Within r2SCAN+U and HSE06, VSnMg2O6 (#1) is found to have a band center of the strongest IR absorption of 589 cm-1, a highest infrared intensity among the vibrational modes of 991 km/mol, a total integrated IR intensity of 10016 km/mol and a max. polar LO freq. of 818 cm-1.

Within r2SCAN meta-GGA, Pt2SrS4 (#11) is found to have a band center of the strongest IR absorption of 469 cm-1, a highest infrared intensity among the vibrational modes of 142 km/mol, a total integrated IR intensity of 768 km/mol and a max. polar LO freq. of 475 cm-1.

Cd4MgS5 (#82) was studied in r2SCAN+rVV10 and r2SCAN, where its band center of the strongest IR absorption equals 249 cm-1, its highest infrared intensity among the vibrational modes equals 1238 km/mol, its total integrated IR intensity equals 2936 km/mol and its max. polar LO freq. equals 369 cm-1.

Y2BaS4 (#62) was studied in r2SCAN+rVV10 and r2SCAN, where its band center of the strongest IR absorption equals 203 cm-1, its highest infrared intensity among the vibrational modes equals 1202 km/mol, its total integrated IR intensity equals 3572 km/mol and its max. polar LO freq. equals 349 cm-1.

BiZnBa2P (#11) was studied in r2SCAN+rVV10 and r2SCAN, where its band center of the strongest IR absorption equals 340 cm-1, its highest infrared intensity among the vibrational modes equals 635 km/mol, its total integrated IR intensity equals 1925 km/mol and its max. polar LO freq. equals 368 cm-1.

Lu2Ge2O7 (C2/m) was studied in r2SCAN meta-GGA, where its band center of the strongest IR absorption equals 721 cm-1, its highest infrared intensity among the vibrational modes equals 1635 km/mol, its total integrated IR intensity equals 7702 km/mol and its max. polar LO freq. equals 1029 cm-1.

Within r2SCAN meta-GGA, SrZnC2O6 (#148) is found to have a band center of the strongest IR absorption of 1411 cm-1, a highest infrared intensity among the vibrational modes of 6021 km/mol, a total integrated IR intensity of 7484 km/mol and a max. polar LO freq. of 1560 cm-1.

FeSr2AsO6 (#225) was studied in r2SCAN+U and HSE06, where its band center of the strongest IR absorption equals 235 cm-1, its highest infrared intensity among the vibrational modes equals 5510 km/mol, its total integrated IR intensity equals 10823 km/mol and its max. polar LO freq. equals 743 cm-1.

Zn2K3F7 (#139) was studied in r2SCAN meta-GGA, where its band center of the strongest IR absorption equals 195 cm-1, its highest infrared intensity among the vibrational modes equals 686 km/mol, its total integrated IR intensity equals 2283 km/mol and its max. polar LO freq. equals 484 cm-1.

LiPr2C2N4F3 (#15) was studied in r2SCAN meta-GGA, where its band center of the strongest IR absorption equals 2074 cm-1, its highest infrared intensity among the vibrational modes equals 6949 km/mol, its total integrated IR intensity equals 10958 km/mol and its max. polar LO freq. equals 2197 cm-1.

KPrS2O8 (#2) was studied in r2SCAN meta-GGA, where its band center of the strongest IR absorption equals 1152 cm-1, its highest infrared intensity among the vibrational modes equals 1842 km/mol, its total integrated IR intensity equals 7453 km/mol and its max. polar LO freq. equals 1257 cm-1.

Within r2SCAN+rVV10 and r2SCAN, 2H-tungsten telluride (#194) is found to have a band center of the strongest IR absorption of 200 cm-1, a highest infrared intensity among the vibrational modes of 117 km/mol, a total integrated IR intensity of 129 km/mol and a max. polar LO freq. of 246 cm-1.

ScAgBaTe3 (#11) was studied in r2SCAN+rVV10 and r2SCAN, where its band center of the strongest IR absorption equals 155 cm-1, its highest infrared intensity among the vibrational modes equals 674 km/mol, its total integrated IR intensity equals 1634 km/mol and its max. polar LO freq. equals 239 cm-1.

BeCdTe2 (#31) was studied in r2SCAN+rVV10 and r2SCAN, where its band center of the strongest IR absorption equals 384 cm-1, its highest infrared intensity among the vibrational modes equals 342 km/mol, its total integrated IR intensity equals 1146 km/mol and its max. polar LO freq. equals 470 cm-1.

ilmenite sodium bismuthate(V) was studied in r2SCAN meta-GGA, where its band center of the strongest IR absorption equals 428 cm-1, its highest infrared intensity among the vibrational modes equals 1029 km/mol, its total integrated IR intensity equals 2543 km/mol and its max. polar LO freq. equals 581 cm-1.

Within r2SCAN+rVV10 and r2SCAN, sulvanite-type copper vanadium telluride is found to have a band center of the strongest IR absorption of 98 cm-1, a highest infrared intensity among the vibrational modes of 80.3 km/mol, a total integrated IR intensity of 139 km/mol and a max. polar LO freq. of 295 cm-1.

Within r2SCAN and HSE06, Co3Cs2S4 (#72) is found to have a band center of the strongest IR absorption of 296 cm-1, a highest infrared intensity among the vibrational modes of 592 km/mol, a total integrated IR intensity of 1902 km/mol and a max. polar LO freq. of 348 cm-1.

reedmergnerite (NaSi3BO8) was studied in r2SCAN meta-GGA, where its band center of the strongest IR absorption equals 966 cm-1, its highest infrared intensity among the vibrational modes equals 2003 km/mol, its total integrated IR intensity equals 10278 km/mol and its max. polar LO freq. equals 1252 cm-1.

Ca4Se3S (P4/mmm) was studied in r2SCAN+rVV10 and r2SCAN, where its band center of the strongest IR absorption equals 199 cm-1, its highest infrared intensity among the vibrational modes equals 850 km/mol, its total integrated IR intensity equals 2702 km/mol and its max. polar LO freq. equals 313 cm-1.

Within r2SCAN meta-GGA, La2AgCuO2Se2 (P-4m2) is found to have a band center of the strongest IR absorption of 294 cm-1, a highest infrared intensity among the vibrational modes of 2858 km/mol, a total integrated IR intensity of 5428 km/mol and a max. polar LO freq. of 532 cm-1.

AlCu2YSr2O7 (#46) was studied in r2SCAN and HSE06, where its band center of the strongest IR absorption equals 812 cm-1, its highest infrared intensity among the vibrational modes equals 977 km/mol, its total integrated IR intensity equals 8342 km/mol and its max. polar LO freq. equals 875 cm-1.

Within r2SCAN meta-GGA, AlGaAg2O4 (#82) is found to have a band center of the strongest IR absorption of 771 cm-1, a highest infrared intensity among the vibrational modes of 1201 km/mol, a total integrated IR intensity of 4314 km/mol and a max. polar LO freq. of 826 cm-1.

NaMn3(HPO4)2(PO4) (C2/c) was studied in r2SCAN+U and HSE06, where its band center of the strongest IR absorption equals 2409 cm-1, its highest infrared intensity among the vibrational modes equals 8409 km/mol, its total integrated IR intensity equals 22930 km/mol and its max. polar LO freq. equals 2550 cm-1.

beta-lanthanum pentaborate was studied in r2SCAN meta-GGA, where its band center of the strongest IR absorption equals 963 cm-1, its highest infrared intensity among the vibrational modes equals 2011 km/mol, its total integrated IR intensity equals 14601 km/mol and its max. polar LO freq. equals 1488 cm-1.

Within r2SCAN+rVV10 and r2SCAN, SnSe2 (tin(IV) selenide) (#227) is found to have a band center of the strongest IR absorption of 153 cm-1, a highest infrared intensity among the vibrational modes of 560 km/mol, a total integrated IR intensity of 718 km/mol and a max. polar LO freq. of 245 cm-1.

kesterite ZnAg2SiSe4 was studied in r2SCAN meta-GGA, where its band center of the strongest IR absorption equals 395 cm-1, its highest infrared intensity among the vibrational modes equals 769 km/mol, its total integrated IR intensity equals 1672 km/mol and its max. polar LO freq. equals 413 cm-1.

Lu2Si2O7 (lutetium pyrosilicate) (#96) was studied in r2SCAN meta-GGA, where its band center of the strongest IR absorption equals 828 cm-1, its highest infrared intensity among the vibrational modes equals 1905 km/mol, its total integrated IR intensity equals 8733 km/mol and its max. polar LO freq. equals 1084 cm-1.

Ca9O2F14 (P-3) was studied in r2SCAN meta-GGA, where its band center of the strongest IR absorption equals 489 cm-1, its highest infrared intensity among the vibrational modes equals 1026 km/mol, its total integrated IR intensity equals 8038 km/mol and its max. polar LO freq. equals 569 cm-1.

Within r2SCAN meta-GGA, SrCaGe (Pnma) is found to have a band center of the strongest IR absorption of 98 cm-1, a highest infrared intensity among the vibrational modes of 194 km/mol, a total integrated IR intensity of 945 km/mol and a max. polar LO freq. of 209 cm-1.

MgCdSi2P4 (I-4) was studied in r2SCAN meta-GGA, where its band center of the strongest IR absorption equals 479 cm-1, its highest infrared intensity among the vibrational modes equals 1621 km/mol, its total integrated IR intensity equals 3513 km/mol and its max. polar LO freq. equals 511 cm-1.

Within r2SCAN meta-GGA, CsZn4BO11P2 (#11) is found to have a band center of the strongest IR absorption of 1091 cm-1, a highest infrared intensity among the vibrational modes of 1914 km/mol, a total integrated IR intensity of 11336 km/mol and a max. polar LO freq. of 1326 cm-1.

Within r2SCAN meta-GGA, Al5La3O12 garnet is found to have a band center of the strongest IR absorption of 411 cm-1, a highest infrared intensity among the vibrational modes of 3178 km/mol, a total integrated IR intensity of 16025 km/mol and a max. polar LO freq. of 798 cm-1.